formula, system, method, remark, result
orthorhombic Hf0.5Zr0.5O2(100) on amorphous SiO2, "O vacancy (charge +2; 0.4 Å into the orthorhombic Hf0.5Zr0.5O2 from the interface; nearest its centre are O at 2.2 Å, O at 2.3 Å and O at 2.3 Å) in a stack", PBEsol on HSE06 geometries, atoms' shifts narrowly missed their lab check; one small model of the interface; the alloy is an ordered stand-in, "defect-induced Si 2p BE shift in the initial-state approximation (one atom, 2.6 Å from the defect center) 0.64 eV; defect-induced O 1s BE shift in the initial-state approximation (one atom, 2.7 Å from the defect center) 0.67 eV; defect-induced O 1s BE shift in the initial-state approximation (one atom, 2.9 Å from the defect center) 0.49 eV; defect-induced O 1s BE shift in the initial-state approximation (one atom, 3.1 Å from the defect center) 0.40 eV; initial-state O 1s BE shift due to the defect for the atom with the lower of 2 distinct values 3.2 Å from its center 0.41 eV; defect-induced O 1s XPS binding energy shift in the initial-state approximation for the one atom of the higher-valued of 2 types located 3.2 Å from the center of the defect 0.64 eV"
nitrided SiO2 on the polar faces of 4H-SiC, "interstitial H (charge -1; 0.7 Å into the amorphous SiO2 from the interface at the Si face (0001) of 4H-SiC; nearest its centre are H at 0.0 Å, Si at 1.5 Å and H at 2.0 Å) in a stack", PBEsol on HSE06 geometries, atoms' shifts narrowly missed their lab check; one small model of the interface, "defect-induced Si 2p BE shift in the initial-state approximation (one atom, 3.5 Å from the defect center) -0.30 eV"
SiO2/GaN(1-100), "O vacancy (charge 0; 5.5 Å into the amorphous SiO2 from the interface; nearest its centre are Si at 1.3 Å, Si at 1.4 Å and O at 2.2 Å) in a stack", PBEsol on HSE06 geometries, atoms' shifts narrowly missed their lab check; one small model of the interface, "mean initial-state Si 2p core-electron binding energy shift (ΔCEBE) induced by the defect on 2 atoms lying 4.0 Å from its centre 0.03 eV; defect-induced Si 2p BE shift in the initial-state approximation (one atom, 4.1 Å from the defect center) 0.13 eV"